Simulation summary

We ran LDA+U on Sr2HfTiO6 [Amm2] (remark: doubtful) and found that its atomic volume is 12.6 Å^3/atom.
We ran MACE-MPA-0 (machine-learned potential) on gamma-MoNi3 (shear strain of +0.75% between the [010] and [001] directions) and found that its energy relative to the unstrained structure is 0.224 meV/atom and its shearing stress (τ) is 0.802 GPa.
When YScAlN3 [#156] is calculated with LDA, the bulk modulus K is 215 GPa.
When a sheet of GaTe (+4% uniaxial strain in its plane, at right angles to a shortest lattice vector, other dimensions held) is calculated with HSE06@PBE, the valence band maximum below the vacuum level is 5.49 eV.
When Pb2ZrTiO6 (PZT 50/50) [#99] ((001) biaxial strain, ε = -2%) is calculated with HSE06 (remark: doubtful: it includes the strain energy of another functional's geometry), the energy relative to the unstrained structure is 3.033 meV/atom.
We ran r²SCAN on As4N3F3 [#12] and found that its calculated minimum vertical band gap is 0.891 eV.
We ran PBEsol on CsGeI3 (caesium germanium iodide) [#160] ((11-20) biaxial strain, ε = -0.5%) and found that its electron effective mass m* is 0.21 m_e.
When K3Cl2Br [#164] is calculated with CHGNet 0.3.0 (machine-learned potential), the min. optical phonon freq. at Γ (imag. as negative) is 46.96 cm⁻¹.
When L10 iron palladium [#123] is calculated with MACE-MPA-0 (machine-learned potential), the ΔE relative to the CuPt-type structure is -61.79 meV/atom.
We ran PBEsol+D3 on Lu3CuS3Te2 [#189] ((10-10) biaxial strain, ε = -3%) and found that its mh* (harmonic average over directions) is 0.534 m_e.
When Ca2ZrPbO6 [#123] is calculated with MACE-MPA-0 (machine-learned potential), the bulk modulus K is 140 GPa.
We ran WC on Ca2ScSbO6 [#87] (remark: doubtful: it includes the strain energy of another functional's geometry) and found that its formation energy is -2.73 eV per atom.